Computed values

N$_{2}$H$_{4}$* + Cl* -> NH$_{2}$NH* + HCl* on Cu (111); harmonic transition-state theory on optB88-vdW//rev-vdW-DF2 (remark: the same calculation in rev-vdW-DF2 missed its lab check on barriers; a lower minimum lies just before the saddle); log10 of the forward rate constant in site⁻¹ s⁻¹ at 200 °C and unit coverages 0.9; log10 of the forward rate constant in site⁻¹ s⁻¹ at 300 °C and unit coverages 2.8; log10 of the forward rate constant in site⁻¹ s⁻¹ at 400 °C and unit coverages 4.1
In single atom on pristine GaS monolayer, free-standing, at its adsorption site; r2SCAN+rVV10; electrons lost by In according to Bader charge analysis 0.62 e; Hirshfeld moment on In 0.17 μB; total spin moment M$_{tot}$ 1 μB; distance of closest approach between In and S atoms 2.96 angstrom
dissociative electron attachment to gas-phase GeS producing Ge⁻ and S; r2SCAN-D4//ωB97X-D3(BJ) (remark: not checked against measurements); 0 K thermochemical threshold energy 4.26 eV
the gas-phase ligand exchange MoO2Br2 + Al(C2H5)3 → MoO2(C2H5)Br + Al(C2H5)2Br; ωB97M-V//ωB97X-D3(BJ) (remark: not checked against measurements); Δ$_{r}$H(298 K) -64.9 kJ/mol; reaction free energy ΔG at 100 °C and 1 bar -69.4 kJ/mol; reaction free energy ΔG at 200 °C and 1 bar -70.8 kJ/mol; reaction free energy ΔG at 300 °C and 1 bar -72.3 kJ/mol; reaction free energy ΔG at 400 °C and 1 bar -73.8 kJ/mol
GaF3(01-12) at its fivefold site, reaction Ga(OCH3)* + 2 F* → Ga vacancy + GaF2(OCH3)(g) at a top Ga atom (originally bonded to 5 F), 2.01 nm² cell; rev-vdW-DF2//r2SCAN+rVV10 (remark: not checked against measurements); energy change on desorption of the etch product 4.18 eV
aminated monoclinic HfO$_{2}$(001) surface with 3.8 NH$_{2}$ and 3.8 OH groups per nm² (all in bridging sites), full inhibitor layer of butanethiol (bound by BuSH + NH2* → C4H9S* + NH3), supercell area 1.06 nm², surface density 3.8 molecules per nm²; r2SCAN+rVV10 (remark: this method missed its lab check on layers' densities and losses; the slab has a lower form); layer-averaged reaction energy per molecule -0.38 eV; reaction energy for returning the most weakly bound molecule to the layer -0.49 eV
adjacent V_Mo–H_ad pair in a free-standing 2H-MoTe$_{2}$ monolayer; DFT-HSE06 (remark: the same atoms are lower as another defect; such sites, shapes and spins missed their lab check); Q$_{B}$(H) at q = +1 -0.23 e; d$_{NN}$(H–Te), q = 0 1.69 angstrom; H height above the top atomic layer in charge state 0 1.29 angstrom; Q$_{B}$(H) at q = 0 -0.24 e; d$_{NN}$(H–Te), q = -1 1.69 angstrom; H height above the top atomic layer in charge state -1 1.30 angstrom
perovskite SrTiO3, (111) film at -1% biaxial strain, space group P1; DFT-PBEsol (remark: not checked against measurements; its symmetry isn't settled); E(strained) − E(stress-free) 10.9 meV per formula unit; mean biaxial stress (negative if compressive) -3.3 GPa
a-InGaZnO$_{4}$ (low density, 5.24 g/cc), O atom (bonded to 1 In, 1 Ga and 2 Zn at 1.90 to 2.33 Å), pristine, quenched model 2; HSE06 on r2SCAN geometries (remark: such values missed their lab check; a learned potential made the glass); electric quadrupole coupling constant C_Q of the O-17 nucleus 1.72 MHz
Si(111), with one Cl on each top Si atom, etch step (*Si)SiCl3 → *SiCl + SiCl2(g) (SiCl2 leaving; once the site has reacted with 2 HCl), 1.15 nm² cell; r2SCAN+rVV10 (remark: not checked against measurements; includes the strain of a crowded layer); reaction energy excluding product desorption 0.12 eV
titanium disilicide (Cmcm), anti-site disordering, long-range order parameter S = 0.91, with 1 fully ordered and 0 fully disordered; DFT-PBEsol; typical Ti–Ti nearest-neighbor distance 3.21 angstrom; typical nearest-neighbor distance from Ti to Si 2.55 angstrom; typical Si–Si nearest-neighbor distance 2.44 angstrom
monolayer ZrSe2 on a polar monolayer of α-In2Se3-type In2S3, 1×1 on 1×1 cells, the polar layer strained to fit, the polar layer's dipole towards ZrSe2, which lies on its fourfold side; optB86b-vdW (remark: not checked against measurements); interlayer BE 21.21 meV Å⁻²; interlayer distance between facing atomic planes 2.970 angstrom
amorphous Si$_{3}$N$_{4}$ with 4.3 NH$_{2}$ and 4.3 NH per 100 Å² of surface, reaction [CH3O3S]* + MoO2Cl2 → Cl* + [CH3O3S]MoO2Cl at a full inhibitor layer of methanesulfonic acid (bound by MeSO3H + NH2* → CH3SO3* + NH3; 3.4 per nm²), less one molecule per cell,, supercell area 1.16 nm², p$_{gas}$ = 10 Pa; transition-state theory on HSE06-D3(BJ)//r2SCAN+rVV10 (remark: not checked against measurements; its edge-sharing tetrahedra may be unusually reactive; one patch of a glass that a learned potential made; the slab has a lower form; with estimated vibrations); common logarithm of the net per-site reaction rate in s⁻¹ at 250 °C, competition from other reactions ignored -12.0; common logarithm of the net per-site reaction rate in s⁻¹ at 400 °C, competition from other reactions ignored -9.6; common logarithm of the net per-site reaction rate in s⁻¹ at 550 °C, competition from other reactions ignored -8.0
wurtzite-type GaN with magnesium substituted on 16.7% and zirconium on 16.7% of the cation sites, (0001) film, equibiaxial strain -2%, one SQS realization, cell contents Ga$_{32}$Mg$_{8}$Zr$_{8}$N$_{48}$; DFT (LDA) (remark: not checked against measurements); longitudinal acoustic velocity along c (open circuit) 7.30 km s⁻¹
reaction SiCl* + H* → HCl* + Si* on Si-terminated tetragonal WSi$_{2}$(112); rev-vdW-DF2 (remark: this method missed its lab check); transition-state energy relative to the separately adsorbed reactants 1.53 eV
hcp Ti (10$\bar{1}$4)[1$\bar{2}$10] symmetric tilt boundary; DFT-r2SCAN; shortest Ti-Ti contact 2.53 angstrom